Mg4 Rh5 Zn1 (P4/mmm, No. 123), neutral magnesium vacancy (V_Mg) (8-fold site), supercell size: 40 atoms by PBEsol -> density of states within about 0.4 eV of the Fermi level 0.916 states/eV per atom
Ge4 Pd3 (R-3m, No. 166), (11-20) face, 9.8 Å thick by LDA -> density of states within about 0.2 eV of the Fermi level 0.368 states/eV per atom
Mo4 Nb1 W5 (P4/mmm, No. 123) by HISS (remark: doubtful) -> density of states within about 0.2 eV of the Fermi level 0.326 states/eV per atom
Ir3 Zr5 (P6₃/mcm, No. 193), zirconium-site hafnium (Hf_Zr) (8-fold site), on 1 of 20 sublattice sites by PBEsol -> density of states within about 0.4 eV of the Fermi level 0.845 states/eV per atom
Hg6 Se3 Te4 Zn1 (Cm, No. 8), neutral native selenium interstitial (Seᵢ), pure-element reservoirs, 42-atom supercell by HSE06 (remark: doubtful: it includes the strain energy of another functional's geometry) -> formation energy 1.21 eV
Bi3 La8 Se1 Te4 (R-3m, No. 166) by HSE06 -> density of states within about 0.4 eV of the Fermi level 0.435 states/eV per atom
Co1 Cu3 (C2/m, No. 12), (010) face, 6.1 Å thick by HSE06 -> density of states within about 0.2 eV of the Fermi level 0.251 states/eV per atom, spin polarisation near the Fermi level -5.17 %, largest spin moment on one atom 2.060 μB
Cs1 H6 K1 Si1 (F-43m, No. 216), (110) face, 5.7 Å thick by MS-B86bl -> electron affinity 1.29 eV
CaPtGe (P31m) by HSE12s -> density of states within about 0.4 eV of the Fermi level 0.345 states/eV per atom
BaSrPt (F-43m), Cu substituting for Pt, 1 in 8 by PBEsol (remark: doubtful) -> net spin moment of the cell 0.457 μB, largest spin moment on one atom 0.018 μB
ZrMoZn4 (F-43m), neutral Zr-on-Zn antisite, 24-atom cell by r²SCAN+SOC (remark: doubtful: the average over energy may be far from the value at the Fermi level itself, and can even change the other way) -> density of states within about 0.4 eV of the Fermi level 0.532 states/eV per atom
Ni1 O4 Zn2 (Imma, No. 74), zinc-site copper (Cu_Zn) (6-fold site), on 1 of 8 sublattice sites by r2SCAN -> substitution energy 1.56 eV
Hf2 Mo3 N6 Ti1 (P1, No. 1), neutral titanium on the molybdenum site (Ti_Mo) (site 2 of 3), supercell size: 36 atoms by r2SCAN -> density of states within about 0.4 eV of the Fermi level 0.306 states/eV per atom
NiZnAs (F-43m), Ag substituting for Ni, 1 in 8 by LDA -> density of states within about 0.4 eV of the Fermi level 0.353 states/eV per atom
Ga1 Pt3 Sc4 (R-3m, No. 166), (11-20) face, 11.6 Å thick by HSE06 (remark: doubtful: it includes the strain energy of another functional's geometry) -> surface energy 1.22 J/m2
Cu1 Rh3 (I4/mmm, No. 139), copper-site nickel (Ni_Cu), on 1 of 8 sublattice sites by HSE06 -> density of states within about 0.4 eV of the Fermi level 0.774 states/eV per atom
Ir1 Ta1 (Pmma, No. 51), iridium-site copper (Cu_Ir) (site 1 of 2), on 1 of 12 sublattice sites by r2SCAN -> lattice constant a 13.74 Å, lattice constant b 2.858 Å, lattice constant c 4.819 Å, mean distance from the doped site to its 12 nearest neighbours 2.807 Å, change in volume per atom -0.531 %
niobium gallium carbide MAX phase, carbon-site fluorine (F_C), on 1 of 8 sublattice sites by r²SCAN+SOC -> density of states within about 0.4 eV of the Fermi level 0.375 states/eV per atom
F6 Ga1 Ru1 (R-3, No. 148), neutral fluorine vacancy (V_F), pure-element reservoirs, 32-atom supercell by SevenNet-l3i5 (machine-learned potential) -> formation energy 4.12 eV
As2 Ba1 O11 Ta2 (R-3m, No. 166) by HSE06 -> formation energy -2.33 eV/atom
Ca3 Cl1 P1 S2 Zn1 (Immm, No. 71) by HSE06 -> calculated band gap 1.24 eV
Fe6AlIn3Si6 (P1) by PBEsol -> volume 13.2 Å³/atom
Co2Ge3O8 (C2/m), (110) surface, 14.7 Å film by HSE06 -> largest spin moment on one atom 2.663 μB
Pd4Ag3 (I4/mmm), (001) surface, 14.0 Å film by r2SCAN -> work function 4.31 eV
Al1 In6 N8 Sc1 (C2/m, No. 12), neutral indium vacancy (V_In) (site 1 of 3), supercell size: 32 atoms by HSE06 -> calculated widest gap near the Fermi level 0.520 eV, calculated gap between filled and empty levels 0.000 eV, net spin moment of the cell 3 μB, largest spin moment on one atom 0.503 μB
Ge2 La1 Pd1 Si1 (I4mm, No. 107), (100) face, 11.1 Å thick by PBEsol -> density of states within about 0.2 eV of the Fermi level 0.412 states/eV per atom
chalcopyrite-type zinc silicon phosphide, silicon-site magnesium (Mg_Si), on 1 of 10 sublattice sites by PBEsol -> substitution energy 1.75 eV
Fe2Co3Ge (P-3m1) by PBEsol -> bulk modulus 207 GPa
Bi1 In4 Te3 (I4/mmm, No. 139), tellurium-site phosphorus (P_Te) (site 1 of 2), on 1 of 12 sublattice sites by HSE06 -> substitution energy 0.92 eV
ThCr2Si2-type BaRu₂As₂ (I4/mmm, No. 139), (101) face, 7.8 Å thick by r2SCAN -> mean distance to the nearest neighbour 2.602 Å, distance between the film's outermost nuclei 6.688 Å, shortest distance between two atoms 2.376 Å
Al1 N8 Sc7 (Pmmm, No. 47), neutral nitrogen vacancy (V_N) (site 3 of 4), pure-element reservoirs, 32-atom supercell by PBEsol -> formation energy 3.68 eV
PdNiIn2Bi (P3m1) by r2SCAN -> lattice constant a 4.482 Å, lattice constant c 5.921 Å, density 9.734 g/cm³, mean distance to the nearest neighbour 2.767 Å, shortest distance between two atoms 2.747 Å